First-principles data

[AM05] GeCu2O4 (space group I-42m, #121): ΔH_f = -0.80 eV per atom
[LDA] NiCo2Ge6 (space group P-3m1, #164): ΔH_f = -0.18 eV per atom
[PBEsol] SnGeSi2O8 (space group Cmmm) (remark: doubtful: it includes the strain energy of another functional's geometry): ΔH_f = -2.21 eV per atom
[PBEsol] Cu2NiRu (space group Pmm2, #25) (remark: doubtful: it includes the strain energy of another functional's geometry): ΔH_f = 0.19 eV per atom
[PET-OMat-S (machine-learned potential)] Co3Ni (space group P-6m2): ΔH_f = 0.00 eV per atom
[r2SCAN] NbHf2TiO8 (space group Cmm2, #35): ΔH_f = -3.46 eV per atom
[rVV10] IrOsTe4 (space group P2/m, #10) (remark: doubtful): ΔH_f = 0.01 eV per atom
[PET-OMat-S (machine-learned potential)] Al4Ni3Pt (space group Pm, #6): ΔH_f = -0.67 eV per atom